Calculated properties

| compound | space group | system | method | remark | result |
|---|---|---|---|---|---|
| SrPtGe | No. 198 | neutral vacancy on the platinum sublattice (VPt), Pt-rich chemical potentials | r²SCAN | - | formation energy E_f 2.44 eV |
| TlRe3Se4Cl2 | No. 2 | vacancy on the selenium sublattice (VSe), 2i site at (0.46, 0.86, 0.9), under the growth conditions most favorable for the defect | r2SCAN+rVV10 with HSE06 band edges | - | charge-state +2 formation energy (EF at the VB maximum) 1.40 eV; charge-state +1 formation energy (EF at the VB maximum) 1.31 eV; charge-state 0 formation energy (EF at the VB maximum) 1.73 eV |
| CaBiCr2O8 (110) | No. 119 | top layer 2 O, then CaCr and, on the other side, top layer 2 O, then BiCr | r²SCAN | - | mean E_surf 0.41 J/m^2; average of the principal surface stresses (mean of both faces, tension positive) 0.5 N/m |
| gallium monoarsenide | - | zinc-vacancy pair (ZnGa–VAs) | r²SCAN | the host may rearrange around Zn_Ga–v_As(-2); v_As can rearrange into a lower defect | binding energy (Zn_Ga^-1 + V_As^-1 → (Zn_Ga-V_As)^-2, positive if bound) 0.07 eV |
| SrIn4 | No. 139 | isolated Cu impurity | r²SCAN | it replaces In | enthalpy of solution at saturation 0.02 eV; relaxation volume ΔV_rel -21.1 Å³ per solute atom |
| Ba3Ca2Si2N6 (001) | No. 15 | top layer Ba, then N | r²SCAN | - | surface energy per unit area 1.09 J/m^2 |
| BaBi2Se4 (001) | No. 63 | top layer Se, then Bi, from the bulk band edges | r2SCAN+rVV10 | - | ionization energy 5.63 eV |
| VCoSi | No. 62 | neutral vacancy on the cobalt sublattice (v_Co), Co-rich chemical potentials | r²SCAN | - | formation energy before relaxation 2.32 eV; variation of the total magnetic moment 1 Bohr magnetons |
| IGZO | No. 160 | cobalt substituting for indium (CoIn), in the growth limit that most favours this defect | r2SCAN with HSE06 band edges | - | defect formation energy with EF halfway between the VBM and CBM 1.13 eV |
| AgHg2GaS4 | I-42m | La on Hg's site | HSE | - | transition level ε(+1/0) measured from the VBM 1.19 eV; donor ionization energy (+1/0) 0.00 eV |
| CaIn2O4 | Fd-3m | Ca vacancy | r2SCAN with HSE06 band edges | - | emission FWHM at room temperature for electron capture in charge state -1 0.60 eV |
| AgScS2 | No. 164 | vacancy on the scandium sublattice (VSc) | r2SCAN with HSE06 band edges | - | transition level ε(+1/-3) measured from the VBM 0.27 eV; transition level ε(+1/-3) measured down from the CBM 1.67 eV |